* hydroxylated rutile SnO2(110), with 4.7 terminal OH and 4.7 bridging OH per nm², reaction OH* + N2H4 → NHNH2* + H2O (surface group's replacement), 1.29 nm² cell: r²SCAN+rVV10 (remark: sensitive to the slab's thickness) zero-point correction to the adsorption energy before reaction 0.09 eV
* ZrO2(001) (monoclinic, clean surface), etch step *ZrCl + HCl(g) → *ZrCl-Cl + H (on 1 O), where Cl is shared with Zr (HCl splitting its H-Cl bond; once the site has reacted with 1 HCl), cell area 1.07 nm²: r²SCAN+rVV10 (remark: the surface is metastable, as it has a lower form) zero-point correction to the adsorption energy before reaction 0.05 eV, zero-point correction to the reaction energy (from the separated reactants to the product) 0.14 eV
* SnF4(001) slab, ligand transfer F* + HCl → Cl* + HF, which hands Cl to a top Sn atom (originally bonded to 6 F), 1.65 nm² supercell: r²SCAN+rVV10 zero-point correction to the adsorption energy before reaction 0.05 eV, zero-point correction to the reaction energy (from the separated reactants to the separated products) 0.04 eV
* ZrN (100) surface, no adsorbates, etch step *Zr + *NH2 + HCl(g) → *Zr-Cl + NH3(g) (HCl turning NH2 into NH3; once the site has reacted with 2 HCl), 1.36 nm² supercell: r²SCAN+rVV10 zero-point correction to the adsorption energy before reaction -0.01 eV, zero-point correction to the reaction energy (from the separated reactants to the separated products) 0.05 eV
* wurtzite-type ZnO(0001) with a hydroxyl coverage of 5.6 bridging OH per nm², reaction O-H* + InCl3 → O-InCl2* + HCl (first ligand exchange), cell area 1.08 nm²: r²SCAN+rVV10 (remark: includes a rearrangement of the surface; the polar slab has an unscreened field) zero-point correction to the adsorption energy before reaction 0.06 eV
* Si(100)-(2×1) with one Si–NH2 and one Si–H on every dimer (same-side NH2 ordering along the row), reaction N-H* + SiH2(NEt2)2 → N-SiH2(NEt2)* + HNEt2 (first ligand exchange), cell area 1.18 nm²: r²SCAN+rVV10 zero-point correction to the adsorption energy before reaction -0.01 eV, zero-point correction to the reaction energy (from the separated reactants to the separated products) 0.04 eV
* clean zincblende ZnS(110), etch step Cl2(g) → Cl (on 1 S) + Cl (on 1 Zn) (Cl2 breaking its Cl-Cl bond), 1.22 nm² supercell: r²SCAN+rVV10 zero-point correction to the adsorption energy before reaction 0.01 eV, zero-point correction to the reaction energy (from the separated reactants to the product) 0.02 eV
* LiF(100) slab, ligand transfer F* + AlH(CH3)2 → H* + AlF(CH3)2, which hands H to a top Li atom (originally bonded to 5 F), 1.18 nm² supercell: r²SCAN+rVV10 zero-point correction to the adsorption energy before reaction 0.03 eV
* anatase TiO2(001) with a terminal hydroxyl coverage of 4.7 OH/nm², reaction O-Ti(OMe)3* + H2O → O-Ti(OH)(OMe)2* + MeOH (co-reactant's ligand exchange; following O-H* + Ti(OMe)4 → O-Ti(OMe)3* + MeOH; the grafted Ti is bonded to one O and one OH of the surface), 1.28 nm² supercell: r²SCAN+rVV10 zero-point correction to the adsorption energy before reaction 0.12 eV, zero-point correction to the reaction energy (from the separated reactants to the separated products) 0.10 eV